Computed values

Cd5BeSe4Te2 (#156) | SOGGA (remark: without LO-TO splitting) | highest-frequency Γ mode without LO–TO splitting: 513 cm-1
Ta2CrAg (#123) | MACE-MPA-0 (machine-learned potential) (remark: doubtful: it relaxed to a cell whose proportions differ from the given one's by over 8%) | formation enthalpy: 0.19 eV per atom
C12H10Cl2ZnN2O4 (#2) | HSE06+D3(BJ) | mean atomic volume: 10.5 A^3/atom
C14H26PdO6 (#2) | rVV10 | frequency of the lowest Γ-point optical mode (negative values denote imaginary frequencies): 40.40 cm-1
Bi2Si2O7 (C2/m), +1% biaxial strain in the (001) plane, other dimensions held | HSE | computed minimum direct energy gap: 3.517 eV | hole conductivity effective mass (directional harmonic mean): 0.867 mₑ | total energy per atom referenced to zero strain: 2.127 meV atom⁻¹ | average in-plane stress (tensile positive): 2.780 GPa
W2MoCo2Ni7 (#12), biaxially strained by -3% in the (010) plane | GGA-PBEsol | mean atomic volume: 11.2 A^3/atom
Ni5Ag3In4 (P3m1) | MACE-MPA-0 (machine-learned potential) (remark: without LO-TO splitting) | highest-frequency Γ mode without LO–TO splitting: 187 cm-1
Ba2SOCl2 (#5) | HSE06+D3 | mean atomic volume: 28.3 A^3/atom
Al8AsP3Sb4 (#5) | SOGGA11 | hole conductivity effective mass (directional harmonic mean): 0.297 mₑ
YCrPd6 (#123) | GGA-PBEsol (remark: not the ground state) | magnetic moment: 0.33 μB/atom
HfSnSe2Te2 (#6), biaxially strained by -2% in the (001) plane | r2SCAN+D3(BJ) | lattice constant a: 6.849 Å | lattice parameter b: 3.752 Å | unit-cell edge length c: 13.41 Å | ρ_calc: 6.848 g/cm^3 | average nearest-neighbour interatomic distance: 2.742 Å | shortest bond length from Se to its first coordination sphere: 2.581 Å
Ti6IrBi (Pm-3), at 1.5 GPa | r²SCAN | mean atomic volume: 16.7 A^3/atom